DFT results

r2SCAN+rVV10 run on Sc-doped, O-deficient tetragonal HfO2 (P42/nmc) with Sc on 12.5% of cation sites and compensating vacancies on 3.12% of O sites, in-plane lattice fixed to the polar phase's (111) plane at -2% biaxial strain, most stable orientation of this phase, one Hf28Sc4O62 special quasirandom structure (remark: the tetragonal cell is distorted, and is tetragonal only on average) finished: mean Bader net atomic charge on scandium = 2.11 e, mean Bader net atomic charge on hafnium = 2.73 e, mean Bader net atomic charge on oxygen = -1.37 e
PBE0-D3(BJ)//ωB97X-D3(BJ) run on SiFCl3 → SiCl3 + F (gas phase) (remark: not checked against measurements) finished: D_0 = 6.33 eV
PBE0-D3(BJ) on r2SCAN+rVV10 geometries run on non-crystalline silicon oxycarbide containing 9 atom % C but no H (simulation cell Si42C10O64), reaction Si-O + HCl → Si-Cl + H-O of one molecule with one Si-O bond, at a typical Si–O–Si linkage of 131°, breaking bond 1.67 Å, target Si bonded to 3 O and 1 C, leaving O to 2 Si (remark: not checked against measurements; the glass is a bond-switching model) finished: pre-reactive complex energy relative to the separated reactants (free molecule and empty glass) = -0.54 eV
ωB97M-V//ωB97X-D3(BJ) run on vapor-phase GaCl(NH2)2 splitting into neutral GaCl(NH2) and NH2 fragments (remark: not checked against measurements) finished: D_0 = 3.76 eV
r2SCAN+rVV10 run on bare Ru(0001), reaction [C4H10O3P]H* + Ru(EtCp)2 → [C4H10O3P]Ru(EtCp)* + EtCpH (Ru(EtCp)2 = bis(ethylcyclopentadienyl)ruthenium) at a full inhibitor layer of butylphosphonic acid (bound by BuPO3H2 → PC4H10O3* + ½ H2; 5.7 per nm²), 1.57 nm² cell (remark: not checked against measurements; from a constrained structure, not a true saddle; the reference layer relaxed to a lower form) finished: ΔETS (vs. separated reactants) = 6.95 eV, energy barrier with respect to the adsorbed state = 7.62 eV
B2GP-PLYP-D3(BJ)//ωB97X-D3(BJ) run on gaseous BH, name: boron monohydride (remark: not checked against measurements) finished: vertical first electron affinity = 0.13 eV
r2SCAN ΔSCF on r2SCAN+rVV10 geometries run on bare RuAl(110), surface Ru atom (bonded to H, 6 Al and 4 Ru, and to C of the adsorbate; level with the adsorbate-free surface's top heavy atom; one of 4 alike) beside intact adsorbed Ta(NMe2)5, coverage 1.00 per nm² (remark: its lab check passed, but had no case like this; its calibration, in a metal, may not carry over; at best metastable, as a reacted form is lower) finished: Ru 3d5/2 binding energy (referenced to the Fermi level, calibrated to one measured line) = 278.63 eV
PBEsol run on aluminum (Al), Fe_Al (remark: this method missed its lab check) finished: hydrostatic strain-induced shift in formation energy at ΔV/V = -1.5% = -103 meV, ΔEf at -2% biaxial strain in the (111) plane = -146 meV, strain-induced shift in formation energy, uniaxial stress along [100], ε = -1% = -17 meV, strain-induced shift in formation energy, uniaxial stress along [100], ε = +1% = 25 meV
scalar-relativistic r2SCAN run on free pair of neutral neon and zinc atoms, lowest-energy spin-unrestricted solution found finished: mean-square total spin ⟨S²⟩ at a distance of 1.6 Å = 0.00, mean-square total spin ⟨S²⟩ at a distance of 1.8 Å = 0.00, mean-square total spin ⟨S²⟩ at a distance of 2 Å = 0.00, mean-square total spin ⟨S²⟩ at a distance of 2.2 Å = 0.00, mean-square total spin ⟨S²⟩ at a distance of 2.4 Å = 0.00, mean-square total spin ⟨S²⟩ at a distance of 2.6 Å = 0.00
PBE0-D3(BJ)//ωB97X-D3(BJ) run on the gas-phase dissociative electron attachment e⁻ + Rh(acac)(C4H6) → Rh(C4H6) + acac⁻, acac: acetylacetonato, ligand: butadiene (remark: not checked against measurements) finished: thermochemical threshold at 0 K = 1.60 eV
ωB97X-D3(BJ) run on gaseous NbF4Cl⁺, doublet, cation of: chlorotetrafluoroniobium finished: E_ZPE = 0.285 eV, lowest harmonic vibrational frequency = 49 cm-1, highest harmonic frequency = 815 cm-1
scalar-relativistic r2SCAN run on free pair of neutral potassium and xenon atoms, lowest-lying state found, taken as positive with the positive pole at Xe finished: electric dipole moment at an internuclear distance of 3.25 Å = 2.50 D, electric dipole moment at an internuclear distance of 3.5 Å = 2.19 D, electric dipole moment at an internuclear distance of 3.75 Å = 1.81 D